Relaxed structures from a DFT study of C on P's site at the In core of the 90° Shockley partial in InP (F-43m)

They can include metastable forms and reference structures, such as a clean host or a free molecule. Learned potentials proposed many of the starting structures, and made any amorphous part.

The defect in the dipole's cell (CIn288P287, charge -1), relaxed in r2SCAN:
576
Lattice="20.4103 -20.5032 0.021 22.9027 20.5032 -0.0398 0 0 16.707" pbc="T T T"
P 11.418 -10.662 0.022
P 21.14 -7.267 0.003
P 28.302 -7.272 0.001
In 23.55 -6.407 0.001
In 30.701 -6.439 0.022
In 8.949 -6.343 0.01
P 30.781 -3.869 0.009
P 37.693 -3.93 0
P 23.696 -3.842 -0.003
In 3.97 -2.967 0.001
In 18.929 -2.986 -0.003
In 1.114 0.432 -0.001
In 8.177 0.435 0.014
P 36.881 2.939 -0.006
P 22.068 2.988 -0.01
In 17.355 3.896 -0.01
In 24.483 3.866 -0.013
P 17.437 6.441 0.003
P 24.599 6.421 -0.006
P 31.885 6.365 0.04
In 19.826 7.279 -0.005
In 27.018 7.271 0
In 34.309 7.258 -0.006
P 12.646 9.787 -0.014
P 19.841 9.832 0.003
P 27.054 9.832 -0.006
In 15.037 10.62 0.032
In 22.235 10.695 -0.01
In 29.473 10.695 0.007
P 22.185 13.253 -0.015
P 29.441 13.256 -0.016
In 17.39 14.023 -0.003
In 24.59 14.111 -0.022
In 19.639 17.494 -0.031
P 3.534 -0.435 0.06
In 31.868 3.785 0.114
P 15.005 13.172 0.088
In 14.529 0.596 0.191
In 33.183 -3.091 0.288
P 33.931 -0.617 0.902
In 12.034 0.598 1.451
P 36.003 -0.627 1.743
P 12.751 -3.711 1.924
In 12.673 -6.287 2.027
P 30.051 -0.499 2.007
In 25.385 0.445 1.991
In 40.851 0.451 2.038
P 11.413 3.041 2.011
In 6.774 3.883 1.99
In 13.774 3.937 2.043
In 9.067 7.272 2.023
In 23.229 17.516 2.047
P 22.842 20.061 2.043
P 17.64 -17.503 2.086
In 20.062 -16.651 2.084
P 19.923 -14.097 2.09
P 27.086 -14.071 2.061
In 15.037 -13.264 2.099
In 22.336 -13.252 2.084
P 15.039 -10.684 2.094
P 22.293 -10.692 2.086
P 29.448 -10.684 2.077
In 31.856 -9.906 2.088
In 17.47 -9.824 2.096
In 24.698 -9.844 2.08
In 10.216 -9.75 2.114
P 31.844 -7.364 2.093
P 17.52 -7.257 2.1
P 24.725 -7.282 2.084
P 10.229 -7.164 2.098
In 19.948 -6.407 2.093
In 27.121 -6.429 2.085
P 27.227 -3.867 2.076
P 5.225 -3.808 2.104
P 20.1 -3.846 2.097
In 36.514 -3.141 2.103
In 22.525 -2.973 2.082
In 29.623 -3.043 2.094
In 7.65 -2.898 2.131
In 15.276 -2.922 2.057
P 15.899 -0.436 2.113
P 22.946 -0.43 2.059
In 4.786 0.435 2.126
In 18.271 0.425 2.106
P 4.401 2.978 2.064
P 18.496 2.983 2.079
P 25.706 2.993 2.063
In 35.55 3.725 2.082
In 28.16 3.827 2.073
In 20.888 3.852 2.082
P 35.511 6.323 2.07
P 21.003 6.41 2.086
P 28.243 6.395 2.082
P 13.835 6.473 2.08
In 30.677 7.247 2.132
In 16.238 7.258 2.092
In 23.401 7.281 2.085
P 16.244 9.806 2.115
P 23.437 9.841 2.082
P 30.707 9.828 2.095
In 18.633 10.66 2.093
In 25.847 10.703 2.082
P 18.586 13.214 2.094
P 25.813 13.264 2.071
In 20.971 14.087 2.076
In 28.23 14.138 2.076
P 20.84 16.644 2.058
In 34.224 -6.544 2.222
P 7.239 -0.364 2.237
P 33.036 2.886 2.252
P 34.166 -4.003 2.41
In 32.353 0.417 2.652
P 12.311 -0.412 3.848
In 28.829 0.428 4.039
In 37.087 0.429 3.993
P 13.861 -7.178 4.15
In 11.644 -2.876 4.086
P 26.445 -0.441 4.13
P 39.565 -0.435 4.056
In 1.138 0.435 4.149
P 14.912 2.975 4.121
P 36.86 2.974 4.15
P 7.861 3.115 4.144
In 39.307 3.84 4.131
In 10.255 3.934 4.112
P 10.253 6.479 4.12
P 24.439 16.653 4.142
In 19.64 17.528 4.134
P 21.24 -17.517 4.181
In 23.647 -16.664 4.183
P 16.284 -14.104 4.18
P 23.514 -14.111 4.179
In 18.711 -13.251 4.179
In 25.915 -13.269 4.173
P 11.421 -10.671 4.194
P 18.684 -10.69 4.177
P 25.859 -10.712 4.175
In 28.253 -9.882 4.171
In 13.837 -9.761 4.172
In 21.102 -9.84 4.177
P 21.144 -7.279 4.175
P 28.249 -7.336 4.176
In 30.66 -6.599 4.188
In 16.312 -6.361 4.183
In 23.552 -6.419 4.172
In 9.031 -6.223 4.192
P 30.642 -4.072 4.167
P 23.69 -3.857 4.167
P 37.704 -3.903 4.204
P 16.431 -3.798 4.189
P 9.064 -3.62 4.196
In 3.943 -2.983 4.184
In 18.898 -2.964 4.178
In 26.091 -2.99 4.162
P 3.54 -0.443 4.172
P 19.358 -0.432 4.235
In 14.706 0.402 4.191
In 21.787 0.435 4.177
P 29.357 2.949 4.184
P 22.079 2.988 4.166
In 17.3 3.828 4.163
In 24.497 3.857 4.155
P 17.404 6.388 4.181
P 24.614 6.42 4.165
P 31.881 6.357 4.244
In 19.797 7.247 4.173
In 34.312 7.245 4.164
In 12.648 7.281 4.169
In 27.033 7.285 4.167
P 12.639 9.824 4.175
P 19.827 9.805 4.177
P 27.08 9.853 4.165
In 15.047 10.609 4.212
In 22.221 10.678 4.171
In 29.502 10.741 4.175
P 22.175 13.236 4.164
P 29.51 13.321 4.159
In 17.393 14.042 4.189
In 24.577 14.099 4.157
In 31.85 3.777 4.333
P 15.026 13.151 4.265
In 8.355 0.6 4.37
In 32.927 -3.127 4.489
P 32.253 -0.636 5.128
In 10.836 0.59 5.651
P 30.174 -0.633 5.95
P 36.121 -0.501 6.137
In 40.823 0.435 6.148
In 29.583 -3.129 6.24
In 25.356 0.459 6.247
P 11.417 3.039 6.181
In 13.806 3.853 6.228
In 28.127 3.858 6.245
P 13.829 6.412 6.241
In 9.069 7.263 6.23
P 25.804 13.246 6.244
In 20.972 14.095 6.249
In 28.219 14.115 6.241
P 20.836 16.655 6.226
In 23.226 17.528 6.229
P 22.851 20.077 6.194
P 17.617 -17.515 6.265
In 20.046 -16.664 6.277
P 19.913 -14.106 6.273
P 27.086 -14.077 6.282
In 22.329 -13.262 6.276
In 15.079 -13.22 6.268
P 15.056 -10.654 6.255
P 22.284 -10.701 6.27
P 29.449 -10.688 6.263
In 24.689 -9.854 6.27
In 31.851 -9.886 6.291
In 10.218 -9.754 6.282
In 17.485 -9.814 6.263
P 17.532 -7.255 6.256
P 24.711 -7.293 6.266
P 31.844 -7.342 6.3
P 10.229 -7.168 6.281
In 27.109 -6.457 6.266
In 19.957 -6.407 6.261
In 12.672 -6.292 6.263
P 20.107 -3.85 6.254
P 27.191 -3.9 6.262
P 5.204 -3.837 6.264
P 12.741 -3.71 6.269
In 36.506 -3.05 6.276
In 22.53 -2.982 6.256
In 7.618 -2.906 6.268
In 15.246 -2.906 6.301
P 6.994 -0.423 6.309
P 22.952 -0.441 6.263
In 4.625 0.427 6.297
In 18.109 0.431 6.309
P 4.391 2.983 6.264
P 18.47 2.978 6.261
P 25.687 3.005 6.254
In 20.877 3.837 6.252
In 35.642 3.848 6.277
In 6.774 3.873 6.303
P 20.996 6.399 6.26
P 28.233 6.418 6.263
P 35.56 6.409 6.253
In 16.221 7.24 6.272
In 23.398 7.267 6.252
In 30.664 7.273 6.307
P 16.24 9.792 6.298
P 23.433 9.828 6.256
P 30.702 9.846 6.271
In 18.631 10.645 6.266
In 25.844 10.687 6.253
P 18.593 13.199 6.267
In 34.234 -6.535 6.369
P 15.649 -0.369 6.42
P 33.221 2.943 6.432
P 34.19 -3.988 6.486
In 33.843 0.465 6.823
P 10.559 -0.435 8.023
In 29.127 0.436 8.192
In 37.36 0.405 8.17
In 28.275 -9.832 8.35
P 13.896 -7.226 8.327
In 16.337 -6.392 8.349
P 16.484 -3.839 8.345
P 23.696 -3.843 8.348
In 18.929 -2.986 8.35
In 26.101 -2.963 8.343
In 11.269 -2.892 8.261
P 19.357 -0.451 8.347
P 39.744 -0.453 8.279
P 26.642 -0.433 8.261
In 21.761 0.438 8.33
P 36.881 2.938 8.346
P 22.067 2.988 8.343
P 29.391 2.978 8.312
In 10.277 3.872 8.294
In 24.483 3.865 8.341
In 39.299 3.854 8.323
P 10.246 6.43 8.313
P 24.598 6.421 8.348
In 12.641 7.236 8.33
In 34.31 7.258 8.346
P 12.645 9.783 8.341
P 27.054 9.831 8.348
In 22.234 10.694 8.345
P 22.184 13.252 8.339
P 29.441 13.256 8.34
In 24.589 14.11 8.333
P 24.458 16.665 8.316
In 19.639 17.494 8.322
P 21.255 -17.515 8.368
In 23.674 -16.666 8.4
P 16.285 -14.09 8.361
P 23.523 -14.107 8.365
In 25.925 -13.253 8.387
In 18.711 -13.24 8.362
P 11.418 -10.662 8.375
P 18.678 -10.678 8.357
P 25.881 -10.688 8.36
In 13.847 -9.795 8.351
In 21.097 -9.83 8.357
P 21.14 -7.267 8.355
P 28.302 -7.273 8.355
In 23.55 -6.407 8.353
In 30.701 -6.44 8.378
In 8.95 -6.346 8.373
P 30.781 -3.87 8.364
P 37.692 -3.931 8.353
P 8.847 -3.793 8.38
In 3.969 -2.968 8.364
P 3.532 -0.436 8.42
In 1.113 0.432 8.357
In 8.171 0.432 8.39
P 7.911 2.995 8.405
P 14.972 3.112 8.353
In 17.35 3.896 8.355
P 17.435 6.441 8.36
P 31.885 6.365 8.393
In 19.825 7.279 8.35
In 27.018 7.27 8.354
P 19.84 9.831 8.358
In 15.036 10.618 8.387
In 29.473 10.695 8.362
P 15.005 13.17 8.442
In 17.389 14.022 8.35
In 31.868 3.785 8.466
In 33.183 -3.091 8.642
In 14.516 0.596 8.552
P 33.931 -0.618 9.255
In 12.019 0.618 9.815
P 36.003 -0.628 10.097
P 12.754 -3.713 10.283
In 25.385 0.445 10.345
P 17.63 -17.506 10.441
In 20.047 -16.651 10.447
P 19.92 -14.096 10.447
P 27.1 -14.149 10.448
P 15.039 -10.685 10.446
P 22.29 -10.691 10.442
P 29.446 -10.688 10.432
In 31.854 -9.912 10.445
In 17.469 -9.824 10.448
In 24.693 -9.834 10.441
P 31.844 -7.369 10.447
P 24.723 -7.275 10.439
In 19.947 -6.407 10.445
In 27.12 -6.428 10.439
In 12.675 -6.288 10.383
P 27.227 -3.866 10.429
P 20.1 -3.846 10.45
In 22.524 -2.972 10.433
In 29.623 -3.042 10.448
In 15.277 -2.921 10.412
P 30.051 -0.499 10.36
P 22.946 -0.43 10.411
In 40.849 0.449 10.392
P 11.366 3.038 10.414
P 18.497 2.982 10.437
P 25.707 2.993 10.416
In 35.548 3.725 10.433
In 28.161 3.828 10.426
In 13.729 3.93 10.422
In 20.889 3.851 10.436
P 35.51 6.322 10.422
P 21.003 6.409 10.439
P 28.244 6.396 10.436
P 13.828 6.466 10.438
In 9.047 7.267 10.399
In 16.23 7.252 10.449
In 23.402 7.282 10.438
P 23.439 9.842 10.436
In 18.629 10.657 10.448
In 25.849 10.707 10.435
P 18.584 13.211 10.449
P 25.818 13.268 10.426
In 20.969 14.085 10.43
In 28.235 14.149 10.43
P 20.837 16.642 10.411
In 23.226 17.514 10.403
P 22.839 20.058 10.398
In 15.036 -13.264 10.451
In 22.335 -13.252 10.453
In 10.217 -9.753 10.469
P 17.519 -7.257 10.452
P 10.232 -7.169 10.456
P 5.235 -3.795 10.463
In 36.513 -3.143 10.456
In 7.655 -2.856 10.511
P 15.887 -0.434 10.474
In 4.787 0.443 10.484
In 18.262 0.424 10.461
P 4.468 2.99 10.457
In 30.677 7.247 10.486
P 16.24 9.801 10.47
P 30.707 9.828 10.45
In 34.222 -6.546 10.577
P 7.248 -0.32 10.63
P 33.035 2.886 10.604
In 6.917 3.769 10.684
P 34.166 -4.005 10.763
In 32.353 0.417 11.004
P 12.282 -0.402 12.205
In 37.086 0.428 12.346
In 11.645 -2.867 12.441
P 39.563 -0.438 12.41
In 28.83 0.429 12.392
P 21.231 -17.52 12.535
In 23.643 -16.683 12.539
P 16.28 -14.104 12.533
P 23.523 -14.118 12.533
In 25.931 -13.267 12.522
In 18.706 -13.25 12.532
P 11.422 -10.674 12.548
P 18.681 -10.689 12.531
P 25.856 -10.709 12.528
In 28.25 -9.88 12.523
In 13.838 -9.762 12.526
In 21.098 -9.837 12.53
P 21.142 -7.276 12.528
P 28.248 -7.334 12.528
P 13.862 -7.18 12.504
In 30.66 -6.599 12.541
In 16.314 -6.362 12.536
In 23.549 -6.411 12.525
In 9.033 -6.221 12.547
P 30.642 -4.072 12.52
P 23.688 -3.852 12.52
P 16.432 -3.8 12.542
In 3.939 -2.978 12.538
In 18.898 -2.966 12.531
In 26.091 -2.988 12.515
P 3.536 -0.444 12.526
P 26.446 -0.44 12.483
In 1.138 0.434 12.503
In 21.787 0.434 12.53
P 29.357 2.949 12.537
P 14.907 2.973 12.478
P 22.083 2.987 12.518
P 36.853 2.972 12.503
C 7.918 3.125 12.509
In 17.293 3.825 12.517
In 39.297 3.84 12.484
In 9.995 3.864 12.482
In 24.5 3.858 12.508
P 10.231 6.43 12.472
P 17.403 6.386 12.534
P 24.616 6.421 12.519
In 19.796 7.245 12.526
In 34.312 7.243 12.518
In 12.617 7.251 12.523
In 27.034 7.286 12.52
P 12.63 9.802 12.529
P 19.827 9.803 12.531
P 27.082 9.855 12.518
In 22.221 10.677 12.524
In 29.503 10.745 12.529
P 22.175 13.235 12.517
P 29.512 13.325 12.512
In 17.388 14.037 12.542
In 24.578 14.098 12.511
P 24.438 16.651 12.495
In 19.637 17.525 12.487
P 37.702 -3.907 12.558
P 9.074 -3.621 12.55
P 19.358 -0.434 12.586
In 14.68 0.403 12.55
P 31.881 6.356 12.597
In 15.035 10.598 12.565
P 15.022 13.143 12.618
In 8.273 0.93 12.707
In 31.851 3.776 12.686
In 32.927 -3.128 12.842
P 32.253 -0.636 13.482
In 10.762 0.625 13.968
P 30.175 -0.632 14.303
In 6.91 3.787 14.333
P 36.121 -0.502 14.491
In 40.821 0.433 14.501
P 11.388 3.07 14.494
P 22.848 20.074 14.546
P 17.605 -17.517 14.617
In 20.03 -16.664 14.622
P 19.909 -14.105 14.623
P 27.098 -14.137 14.602
In 22.327 -13.261 14.614
In 15.077 -13.22 14.622
P 15.056 -10.654 14.61
P 22.281 -10.699 14.621
P 29.448 -10.686 14.614
In 31.849 -9.889 14.64
In 10.219 -9.756 14.635
In 17.485 -9.814 14.617
In 24.684 -9.843 14.614
P 17.532 -7.255 14.61
P 24.709 -7.284 14.618
P 10.232 -7.171 14.631
In 27.109 -6.456 14.619
In 19.957 -6.406 14.615
In 12.673 -6.29 14.616
P 27.191 -3.899 14.616
P 5.217 -3.821 14.613
P 20.107 -3.85 14.609
P 12.742 -3.709 14.622
In 29.583 -3.129 14.593
In 36.506 -3.051 14.63
In 22.53 -2.98 14.611
In 7.624 -2.856 14.594
P 7.014 -0.369 14.611
P 22.953 -0.44 14.615
In 4.632 0.436 14.646
In 25.357 0.46 14.6
P 4.46 2.993 14.582
P 18.476 2.976 14.608
P 25.689 3.005 14.608
In 20.881 3.838 14.603
In 35.641 3.847 14.633
In 13.772 3.861 14.566
In 28.128 3.858 14.599
P 13.83 6.418 14.592
P 20.998 6.4 14.612
P 28.234 6.418 14.617
P 35.559 6.408 14.608
In 16.221 7.242 14.623
In 9.053 7.265 14.559
In 23.4 7.269 14.605
P 23.436 9.83 14.609
P 30.703 9.846 14.624
In 18.63 10.646 14.619
In 25.847 10.692 14.606
P 18.593 13.199 14.62
P 25.81 13.252 14.596
In 20.971 14.095 14.602
In 28.225 14.129 14.594
P 20.834 16.654 14.579
In 23.224 17.526 14.58
P 31.844 -7.344 14.653
In 34.234 -6.536 14.721
In 15.246 -2.909 14.653
In 18.109 0.43 14.659
In 30.665 7.273 14.661
P 16.239 9.793 14.65
P 34.19 -3.989 14.839
P 15.65 -0.373 14.767
P 33.22 2.943 14.786
In 33.843 0.465 15.177
P 10.563 -0.424 16.36
In 29.128 0.436 16.546
In 37.36 0.405 16.524
In 11.265 -2.881 16.608
P 39.745 -0.453 16.634
P 26.642 -0.433 16.615
P 7.912 2.997 16.599
In 10.28 3.879 16.615
P 10.246 6.436 16.648
P 21.253 -17.515 16.7
In 23.672 -16.666 16.678
P 16.285 -14.09 16.715
P 23.523 -14.107 16.703
In 18.711 -13.24 16.713
In 25.922 -13.248 16.666
P 18.679 -10.678 16.712
P 25.881 -10.685 16.695
In 13.847 -9.795 16.706
In 21.097 -9.83 16.708
In 28.276 -9.831 16.697
P 13.895 -7.226 16.681
In 16.337 -6.393 16.704
P 8.845 -3.79 16.705
P 16.485 -3.84 16.699
In 26.102 -2.963 16.697
P 19.36 -0.452 16.696
In 21.763 0.438 16.683
P 29.391 2.978 16.666
P 14.979 3.11 16.675
In 39.299 3.854 16.679
In 12.642 7.241 16.677
P 24.459 16.665 16.667
